When Y3Pd2Sn3 (10-10) [P-62m] (19.6-Å-thick slab) is calculated with r²SCAN+SOC (remark: doubtful), the density of states within about 0.2 eV of the Fermi energy is 0.567 states/eV per atom. When Co2In3 [P-3m1] is calculated with HSE12s, the density of states within about 0.4 eV of the Fermi energy is 0.247 states/eV per atom, the spin polarization P close to the Fermi level is 5.45 % and the largest atomic spin magnetic moment is 1.960 μ_B. When Bi incorporated on the Sn sublattice (Bi_{Sn}) in Au7AgIn2Sn2 [C2/m] (1-in-4 replacement) is calculated with SG4 (remark: doubtful), the density of states within about 0.4 eV of the Fermi energy is 0.355 states/eV per atom. We ran r²SCAN+D3(BJ)-ATM on AgCu4Zn5 (110) [P4/mmm] (8.1-Å-thick slab) and found that its surface energy σ is 1.5 J/m². When a sheet of SnGe5S6 is calculated with DFT-PBEsol (remark: doubtful), the CBM depth below vacuum is 3.4 eV. When Ta3W2Ru (101) [P4/mmm] (12.1-Å-thick slab) is calculated with optB88-vdW, the density of states within about 0.2 eV of the Fermi energy is 0.725 states/eV per atom. In the lab, bulk CuBi (NiAs type, P63/mmc) shows a band gap of 0 eV (a metal, no gap). We ran HSE06+D3(BJ) on a sheet of CuBi [Pmma] (2 layers) and found that its calculated Eg is 0.0 eV. We ran hybrid DFT (HSE06) on Ba2AlGa3Se8 [Pm] (remark: doubtful: it includes the strain energy of another functional's geometry) and found that its alloy formation enthalpy from the Cccm parent compounds BaGa2Se4 and BaAl2Se4 is 0.624 meV/atom. When the (100) surface of Ti2TaW2Mo4 [C2/m] (6.4 Å film) is calculated with GAM, the WF is 4.1 eV. When Pt incorporated on the Ni sublattice (Pt_{Ni}) in NbNi2Zn3 [P4/mmm] (1-in-8 replacement) is calculated with WC (remark: doubtful: it includes the strain energy of another functional's geometry), the substitution energy E_sub is -0.5 eV. When the (100) surface of NaIBr3 [P-1] (11.1 Å film) is calculated with N12-SX, the calculated Eg is 2.4 eV. When a neutral vacancy on the Pt sublattice (V_{Pt}) (4-fold site) in Ca2Pt3AgGe4 [P-4m2] (calculated in a cell of 30 atoms) is calculated with TASK, the density of states within about 0.4 eV of the Fermi energy is 0.385 states/eV per atom. We ran hybrid DFT (HSE06) on the (110) surface of WMoAl2 [P4mm] (6.8 Å film) and found that its WF is 4.6 eV. When HfVO4 (001) [Pmmm] (10.0-Å-thick slab) is calculated with DFT (LDA), the density of states within about 0.2 eV of the Fermi energy is 0.311 states/eV per atom, the spin polarization P close to the Fermi level is 99.99 % and the largest atomic spin magnetic moment is 1.230 μ_B. We ran DFT (r2SCAN) on SrAgAl2Si (100) [Imm2] (8.4-Å-thick slab) and found that its mean distance to the closest neighbouring atom is 2.692 angstrom, its z_max − z_min of the slab's atomic positions is 6.576 angstrom and its minimum interatomic distance is 2.500 angstrom. We ran DFT (r2SCAN) on Ru substituting for Sn in Sr2SnO4 [P42/ncm] (1 in 4) and found that its unit cell dimension a is 5.745 angstrom, its c is 12.44 angstrom, its ⟨d⟩ from the doped site to its 6 NNs is 2.006 angstrom and its relative change in volume per atom is -1.485 %.